Task: estimate the r²SCAN result for tetragonal Hf<sub>5</sub>Bi<sub>4</sub> [I4/m] ((001)-plane biaxial strain: +1.6%).
Answer: lattice parameter a 11.24 Å, unit cell dimension c 3.805 Å, density 11.94 g/cm3, avg. NN distance r<sub>NN</sub> 3.007 Å, minimum distance from Hf to its nearest neighbors 2.989 Å and largest Hf–ligand distance in the first coordination shell 3.805 Å

Task: estimate the r²SCAN result for orthorhombic Co<sub>4</sub>Pt<sub>3</sub>Ni [Immm].
Answer: lattice parameter a 3.647 Å, lattice constant b 3.791 Å, unit cell dimension c 14.69 Å, density 14.39 g/cm3 and avg. NN distance r<sub>NN</sub> 2.533 Å

Task: estimate the r²SCAN result for cubic Hf<sub>6</sub>InGaN [F-43m].
Answer: lattice parameter a 8.779 Å, density 12.46 g/cm3 and avg. NN distance r<sub>NN</sub> 2.432 Å

Q: What does r²SCAN give for tetragonal W<sub>3</sub>MoCu<sub>2</sub>Co<sub>10</sub> [P4/mmm] (external pressure of 2.5 GPa)?
A: The lattice parameter a is 5.165 Å, the unit cell dimension c is 6.908 Å, the density is 12.29 g/cm3, the avg. NN distance r<sub>NN</sub> is 2.509 Å, the minimum distance from Co to its nearest neighbors is 2.504 Å and the largest Co–ligand distance in the first coordination shell is 2.585 Å.